Computed values

formula & space group & system & functional & result & observed \\
\hline
NbSbTe4 & No. 187 & under 4 GPa & PBE+D3(BJ) & lattice constant a 3.556 Å; lattice constant c 13.81 Å; density 7.961 g/cm³; mean distance to the nearest neighbour 2.894 Å; shortest distance from Sb to its first shell of neighbours 3.021 Å; longest distance from Sb to its first shell of neighbours 3.021 Å & - \\
NbO4Zr & No. 166 & - & PBEsol & lattice constant a 3.554 Å; lattice constant c 17.22 Å; density 6.561 g/cm³; mean distance to the nearest neighbour 2.145 Å; shortest distance from Nb to its first shell of neighbours 2.125 Å; longest distance from Nb to its first shell of neighbours 2.155 Å & - \\
BiO6Pb2Ta & No. 25 & under 1.5 GPa & rev-vdW-DF2 & lattice constant a 3.941 Å; lattice constant b 7.938 Å; lattice constant c 5.281 Å; density 9.050 g/cm³; mean distance to the nearest neighbour 2.090 Å; shortest distance from Bi to its first shell of neighbours 2.221 Å & - \\
CsCl-type AgMg & - & under 12 GPa & PBEsol & lattice constant a 3.151 Å; density 7.017 g/cm³; mean distance to the nearest neighbour 2.729 Å; shortest distance from Ag to its first shell of neighbours 2.729 Å; longest distance from Ag to its first shell of neighbours 2.729 Å; change in volume -11.53 % & AgMg (CsCl type (B2), Pm-3m) at ambient pressure: a = 3.287 Å; AgMg (Pm-3m) at ambient pressure: density = 6.042 g/cm³ (single crystal, 298 K) \\